| Compound | Symmetry | System | Functional | Result |
|---|---|---|---|---|
| Zr3SiO8 | I-42m | compare: elements | RPBE | V0 (RPBE) 11.20 Å³ per atom; E_form (GGA-RPBE) -3.014 eV atom⁻¹ |
| Ta4Nb2C5 | C2/m | dilute Ca impurity | r2SCAN meta-GGA | E_sol(Ca) 0.62 eV; Ca dissolution enthalpy under solute-saturated conditions 0.64 eV; change in crystal volume on incorporating a single calcium impurity 5.3 Å3 |
| magnesium tantalate (MgTa2O6) | Pbcn | (211) face | r2SCAN meta-GGA | specific surface energy 1.22 J/m² |
| CaZn11 | I4_1/amd | - | r2SCAN meta-GGA | shear modulus G 55 GPa; Young's modulus 135 GPa |
| Ti2Zn3Al3 | Pmmm | - | r2SCAN meta-GGA | E_form -0.40 eV atom⁻¹ |
| Sc3AlO | Pm-3m | - | r2SCAN+rVV10 | density 3.56 g/cm3; energy relative to competing phases -44 meV atom⁻¹; cohesion energy 5.44 eV atom⁻¹; D(EF) 0.63 per eV per atom |
| HfTi2O6 | Pbcn | (210) surface | r2SCAN meta-GGA | specific surface energy 1.30 J/m² |
| Zn26SnO27 | F-43m | temperature: 300, carriers: electrons, doping: 19 | r2SCAN meta-GGA | ratio of the maximum n-type power factor along the best axis to the worst-axis power factor at the same carrier concentration (AMSET, 300 K) 1.0; peak n-type ZT at room temperature with an assumed lattice thermal conductivity 0.56; deformation potential Ξ of the conduction band 3.7 eV; electronic dielectric constant supplied to AMSET 6.9; AMSET input static dielectric constant ε0 12.8; polar phonon effective energy ħω_eff 45 meV |